bunsenite (NiO), temperature: 300, mass of: O, mass: 4.0 by Boltzmann equation in the hybrid HSE06, with O's mass set to 4 => average fractional linewidth Γ/ω at room temperature from the HSE06 phonon BTE with a fictitious mass for one atomic species 1.13 %, relative coherence contribution to the lattice thermal conductivity at room temperature (BTE, HSE06, mass of one element modified) 0.18 %, Γ<sub>4ph</sub>/Γ<sub>total</sub> of heat-carrying modes (300 K, BTE, HSE06, modified mass for one element) 9.9 %, phonon mean free path at 50% cumulative lattice thermal conductivity at room temperature (BTE, HSE06, one element's mass changed) 163.1 nm